Task: estimate the r2SCAN+SOC result for Cs2Pb2STe2 in C2/m.
Answer: calculated smallest direct gap 1.105 eV

Task: estimate the HSE12s+SOC result for the (010) surface of Cu2HgSiS3Se in Cm (3.9 Å film).
Answer: calculated smallest direct gap 2.560 eV

Task: estimate the HSE06 result for a (11-20) thin film of CuKTe (about 11 Å thick (on the ordered crystal's own axes), with Rb for the outermost K).
Answer: calculated smallest direct gap 2.236 eV

Q: What does HSE06 give for AgLa2P2O in C2/m, no. 12?
A: The calculated smallest direct gap is 0.661 eV.